DFT results

M-Ta3LiO8, oxygen self-interstitial (O_i) / r2SCAN with HSE06 band edges / N_unpaired (q = +3): 1 / N_unpaired (q = +2): 0.00 / N_unpaired (q = +1): 1 / N_unpaired (q = 0): 0.00 / N_unpaired (q = -2): 0.00
monoclinic TiGeO4 (space group P2_1/c), hydrogen interstitial defect (H_i) / r2SCAN with HSE06 band edges (remark: further charges may be stable) / N_unpaired (q = +1): 0.00 / N_unpaired (q = 0): 1
orthorhombic InLaS3 (space group Pnma), antisite lanthanum on the indium sublattice (La_In) / r2SCAN with HSE06 band edges / N_unpaired (q = +2): 0.00 / N_unpaired (q = +1): 1 / N_unpaired (q = 0): 0.00
monoclinic W3ZrFr2O12 (space group C2), missing francium atom (v_Fr) / r2SCAN with HSE06 band edges / N_unpaired (q = +2): 1 / N_unpaired (q = +1): 0.00 / N_unpaired (q = -1): 0.00